First-principles data

| formula | space group | system | functional | remark | result |
|---|---|---|---|---|---|
| fluorinated anatase TiO2(101), with 5.2 terminal F and 5.2 bridging F per nm² | - | surface Ti atom (bonded to 5 O and F; 2.8 Å below the surface's top heavy atom; one of 6 alike) | r2SCAN on r2SCAN+rVV10 geometries | - | atoms-in-molecules (AIM) charge on Ti in the ground state 2.34 e; q_Bader(Ti) with the core hole (hole charge included) 2.13 e |
| the gas-phase dissociation Ge(SH)2⁻ → Ge(SH) + SH⁻ | - | - | ωB97M-V//ωB97X-D3(BJ) | not checked against measurements | dissociation energy at 0 K 1.87 eV |
| amorphous InGaZnO4 of low density (5.53 g/cm³) | - | O atom (bonded to 1 In and 2 Ga; 2.76 Å from the defect) (the lower in coupling of 2 such) at an O vacancy holding one H (charge +1; as H on metal; the missing O was bonded to 2 In, 1 Ga and 1 Zn; nearest metals Ga at 1.7 Å, Zn at 2.0 Å, In at 2.6 Å, In at 2.9 Å and Ga at 3.2 Å) | HSE06 on r2SCAN geometries | such values missed their lab check; a learned potential made the glass | ¹⁷O QCC (C_Q) 5.88 MHz |
| H at the Mo(110)/α-Al2O3(0001) coincidence interface with Al-terminated α-Al2O3 | - | Γ = 1/0.77 atoms/nm², 11:4 interface supercell, twisted by 7.1°, Al2O3 lattice strained 2.4% and -3.9% | r²SCAN | this method missed its lab check; an idealized interface, with no sites tried inside the Al2O3; the cell's two interfaces act on each other across the thin layer | Rice-Wang change in cleavage work per impurity atom (negative when embrittling), impurity left on the Mo side of the cleaved interface -0.22 eV; change in work of separation per area for cleavage that leaves the solute on molybdenum -0.05 J/m2 |
| N-doped amorphous In-Zn-O (one N_O, In:Zn = 2:1) | - | O site, d(O–Zn) = 1.96, 2.04 Å and d(O–In) = 2.13, 2.20 Å in the pristine structure | HISS | a learned potential made the glass; not checked against measurements, and a related check on crystals missed; a single hole may be bound too weakly; one site in one model | effective U parameter (correlation energy) -0.31 eV |
| the reaction SiH2OC(CH3)(CHC(CH3)(O))* → acac* + SiH2* on Si-terminated NiSi2(111) | - | acac: acetylacetonate | RPBE//rev-vdW-DF2 | not checked against measurements | Δ_rE for separately adsorbed species 0.31 eV |
| TaC | Fm-3m | cation-centered coherent twin boundary (CTB) on (111) | r²SCAN | rough | dilatation normal to the fault plane 0.06 angstrom |
| gas-phase dissociation SiMe3(NC4H8)⁺ → SiMe3 + NC4H8⁺ (rearranged) | - | ligand: pyrrolidino | ωB97M-V//ωB97X-D3(BJ) | not checked against measurements | dissociation energy at 0 K 2.05 eV |
| monoclinic Ga2O3 | - | Li atom occupying a Ga lattice site adjacent to a H interstitial defect, charge +1, at a 4-fold site of Ga, Cs symmetry, local vibrational mode: the 2nd highest of 2 found about its light atoms, a bend or wag of H across its bond to O | r²SCAN | further local modes may be missing | fraction of the mode's kinetic energy localized on the defect's H atom 0.89; kinetic energy fraction of the mode localized on a Li atom near the defect 0.04 |
| gas-phase DEA reaction HfCl3(NSi2H6) + e⁻ → HfCl2(NSi2H6) + Cl⁻ | - | - | r2SCAN-D4//ωB97X-D3(BJ) | not checked against measurements | thermodynamic threshold energy at 0 K 1.71 eV |
| amorphous InGaZnO_x (In/Ga/Zn molar ratio 1/1/2) | - | Ga atom (neighbours O at 1.83, 1.88 and 1.89 Å; H at 1.55 Å; nearest metal In at 2.89 Å; 1.55 Å from the defect) at an O vacancy holding one H (charge -1; as H on metal; the missing O was bonded to 2 Ga and 1 Zn; nearest metals Ga at 1.6 Å, Zn at 2.0 Å, In at 3.0 Å, Zn at 3.2 Å and Zn at 3.4 Å) | LAK on r2SCAN geometries | such values missed their lab check; a learned potential made the glass; it may ionize in a larger cell; metals trap two of the electrons, and in HSE06 such forms are almost never as stable as charge +1; includes a lasting rearrangement of the glass | ⁷¹Ga quadrupolar coupling constant C_Q -23.0 MHz; quadrupolar asymmetry parameter η_Q 0.62 |
| WSi2(001)/Pca2_1-HfO2(001)/WSi2(001) junction in short circuit with Si termination of both electrodes | - | 8 cation planes thick, tetragonal WSi2 strained to fit the film, abrupt single-domain model, polarization counted from cubic fluorite | TASK on r2SCAN+rVV10 geometries | not checked against measurements | E_⊥ in the film (normal to the film plane, negative if opposing P) 4.4 MV/cm |
| NH2 adlayer on the Sc/Si-terminated ScSi(010) surface (c < a < b) | - | supercell area of 1.16 nm² | rev-vdW-DF2 | the surface itself rearranges | WF at 8.6 per nm² 2.85 eV; mean atoms-in-molecules (Bader) net charge per adsorbate at 8.6 per square nanometre -0.68 e; WF at 10.3 per nm² 2.74 eV; mean atoms-in-molecules (Bader) net charge per adsorbate at 10.3 per square nanometre -0.66 e |
| polar orthorhombic Hf0.5Zr0.5O2 (space group 29) with cation-site Mg at 3.12% and compensating O vacancies on 1.56% of the O sublattice | - | +2% biaxial strain relative to the polar phase's (001) plane, lowest-energy orientation for this phase, one Zr16Hf15MgO63 SQS cell | r2SCAN+rVV10 | - | effective coordination number of oxygen 3.3; mean bond length of oxygen atoms 2.141 angstrom |
| gaseous GaClI | - | name: chloroiodogallium | ωB97M-V without VV10//ωB97X-D3(BJ) | not checked against measurements | rotationally averaged electronic polarisability in the static limit 12.6 Å^3 |
| 5-fold site of α-AlF3(01-12) | - | reaction Al(CH3)* + 2 F* → Al vacancy + AlF2(CH3)(g) at a top Al atom (originally bonded to 5 F), 1.92 nm² supercell | ωB97M-V//r2SCAN+rVV10 | not checked against measurements; a state may be metastable | desorption energy of the etching product 4.36 eV |
| Si(111):H (1 H per top Si) | - | etch step (*Si)SiI3 → *SiI + SiI2(g) (SiI2 leaving), cell area 1.15 nm² | RPBE//r2SCAN+rVV10 | r2SCAN+rVV10 missed its lab check on desorption | reaction energy to separated products 0.53 eV |
| dissociative ionization of gas-phase IrClBr by electron impact to give IrCl⁺ + Br + 2e⁻ | - | - | B2GP-PLYP-D3(BJ)//ωB97X-D3(BJ) | not checked against measurements; includes a large, rough spin-orbit shift | thermodynamic threshold energy at 0 K 12.51 eV |
| Be-doped tetragonal (P42/nmc) Hf0.5Zr0.5O2 with Be on 3.12% of cation sites and compensating vacancies on 1.56% of O sites | - | +2% biaxial strain relative to the polar phase's (001) plane, lowest-energy orientation for this phase, one Zr16Hf15BeO63 SQS cell | r2SCAN+rVV10 | this method missed its lab check; the tetragonal cell is distorted, and is tetragonal only on average; functionals disagree widely | one third of the trace of the static dielectric tensor at fixed strain 34.3; strain-clamped static relative permittivity normal to the film, fourfold axis perpendicular to the film normal 38.4; smallest principal component of the clamped static dielectric tensor 19.4; intermediate principal static κ at fixed strain 34.5; largest principal static dielectric constant at fixed strain 49.0 |
| methylated a-SiO2 representing SiOCH, with surface densities of 2.8 nm⁻² for Si-CH3 and 1.4 nm⁻² for OH | - | bis(ethylcyclopentadienyl)ruthenium adsorbed on a full inhibitor layer of butyltrihydroxysilane (bound by Si(nBu)(OH)3 → SiC4H11O3* + H*; 2.8 per nm²), less one molecule per cell,, surface cell area 1.45 nm² | transition-state theory on HSE06-D3(BJ)//r2SCAN+rVV10 | not checked against measurements; one patch of a glass that a learned potential made; the slab may have a lower form; with estimated vibrations | Arrhenius E_des for intact molecular desorption at 250 °C 0.85 eV; 150 °C rate constant for desorption as the intact molecule, as log10(k/s⁻¹) 8.1; 250 °C rate constant for desorption as the intact molecule, as log10(k/s⁻¹) 10.1; 350 °C rate constant for desorption as the intact molecule, as log10(k/s⁻¹) 11.4 |
| O2 molecule at an interstitial site in amorphous InGaZnO with an In:Ga:Zn ratio of 5:1:6 | - | relative to O2 gas with E_F at the conduction band minimum, for a void-adjacent site whose q = 0 configuration is triplet O2 with neither O metal-bound | r²SCAN | a learned potential made the glass; not checked against measurements, and a related check on crystals missed; without dispersion; one site in one model; in a larger cell the conduction band may take its electrons | charged-state formation energy (q = -2) 0.31 eV |
| amorphous InGaZnO_x (In/Ga/Zn molar ratio 4/1/1) | - | O atom (bonded to 3 In; 3.77 Å from the defect) at an O vacancy holding two H (charge +2; as one H on metal and a hydroxyl; the missing O was bonded to 4 In; nearest metals In at 2.1 Å, In at 2.2 Å, In at 2.3 Å, In at 2.7 Å and In at 3.6 Å) | r²SCAN | not checked against measurements; a learned potential made the glass; includes a lasting rearrangement of the glass; without the cell's charged background, about 0.2 eV higher per unit of positive charge; with the core hole its sign may differ | initial-state contribution to the O 1s binding energy shift from the average over O atoms in the defect-free film -0.50 eV; O 1s binding energy shift in the initial-state approximation, relative to the same atom without the defect 0.11 eV |
| amorphous oxide of In and Zn in the atomic ratio 1:2 | - | In atom (bonded to 6 O; 3.59 Å from the defect) at interstitial H (charge -1; as a hydroxyl; nearest metals In at 2.6 Å, Zn at 2.7 Å, In at 2.8 Å, Zn at 2.8 Å and Zn at 2.9 Å) | LAK on r2SCAN geometries | such values missed their lab check, which had only other elements; a learned potential made the glass; metals trap two of the electrons, and in HSE06 such forms are almost never as stable as charge +1; includes a lasting rearrangement of the glass | ¹¹⁵In NMR quadrupolar coupling parameter C_Q 283 MHz |
| single-atom Zn on a suspended graphene monolayer with a 21.8° misorientation tilt grain boundary built from pentagons and heptagons | - | - | r2SCAN+rVV10 | not checked against measurements | ΔE‡ for passage through the sheet, relative to the landing site 6.96 eV |
| clean (110) surface of molybdenum | - | Cl atom (in AlCl; bonded to Al) of reacted AlCl3 (split into AlCl (on Mo) and 2 × Cl (on Mo)), areal coverage of 0.89 per square nanometer | r2SCAN on r2SCAN+rVV10 geometries | other products may be lower; a charge-transfer final state, so the main line may lie higher | q_Bader(Cl) with the core hole (hole charge included) -0.07 e; Bader electrons gained by the adsorbate upon core-hole creation (overestimates the charge transfer) 0.91 |
| dissociation of gaseous SiCl2(OH)2⁻ into SiCl2(OH)⁻ and OH | - | - | ωB97M-V//ωB97X-D3(BJ) | not checked against measurements | dissociation energy at 0 K 3.09 eV |
| gas-phase dissociative electron attachment e⁻ + SiMe2 → SiMe + CH3⁻ | - | - | B2GP-PLYP-D3(BJ)//ωB97X-D3(BJ) | not checked against measurements | thermodynamic threshold energy at 0 K 3.11 eV |
| regular Hf-O bond near the interface of amorphous HfO2 on monolayer WSe2 | - | 2.4 Å into the amorphous HfO2 from interface 1, total charge 0, reaction: Hf-O + H2O → Hf-OH + H-O | r2SCAN+rVV10 | one path at one site in one model; the end is hardly a minimum; the products have a lower arrangement; not checked against measurements | final-state energy, E_FS, with the bare neutral site and H2O in the gas phase as the energy zero 0.17 eV |
| Ga3Hf2 | Fdd2 | r2SCAN-relaxed structure, c < a < b | LAK | - | ballistic conductance per unit area across the (001) plane 0.504 ×10¹⁵ S/m²; ballistic conductance per unit area across the (100) plane 0.362 ×10¹⁵ S/m²; ballistic conductance per unit area across the (010) plane 0.342 ×10¹⁵ S/m²; ballistic conductance per unit area across the (110) plane 0.355 ×10¹⁵ S/m²; ballistic conductance per unit area across the (101) plane 0.469 ×10¹⁵ S/m²; ballistic conductance per unit area across the (011) plane 0.483 ×10¹⁵ S/m² |
| free-standing rock-salt (Fm-3m) AlN(110) slab with 7 cation layers | - | adsorbate-free | r2SCAN+rVV10 | not checked against measurements | surface excess stress parallel to the cell edge of length 2.85 Å (positive values indicate tension) -8.45 N/m; surface stress perpendicular to the 2.85 Å cell edge (tensile positive) 11.09 N/m; absolute in-plane shear surface stress parallel to the 2.85 Å cell edge 0.01 N/m |
| F-doped amorphous Ga-Zn-O (one F_O, Ga:Zn = 5:1) | - | O site with O–Ga bonds of 1.79, 1.88 and 1.91 Å before defect formation, ε_F at the CBM, μ = ½E(F2) and ½E(O2) | HISS | a learned potential made the glass; not checked against measurements; one site in one model | charged-state formation energy (q = +1) 1.36 eV; charged-state formation energy (q = -1) -0.55 eV |
| gas-phase reaction SiHMe(OEt)2 + HF → SiHMeF(OEt) + EtOH | - | - | CCSD(T)//PBE0-D3(BJ) | not checked against measurements | enthalpy change of the reaction at 298 K -39.1 kJ mol⁻¹ |